According to harmonic transition-state theory on RPBE//rev-vdW-DF2, the bond-breaking step H2O2* → OOH* + hydrogen adatom on molybdenum (110) with a preadsorbed N(CH3)2 density of 4.5 nm⁻² (in-plane cell area 1.12 nm²) (remark: the path may rise further; only an estimate, as no saddle converged; further bonds break past the saddle) has a 300 °C reverse rate constant per site at unit coverages, log10(k/s⁻¹) of 12.8 and a log10(reaction probability per collision from the gas) at 300 °C, site blocking by the layer ignored of -7.5.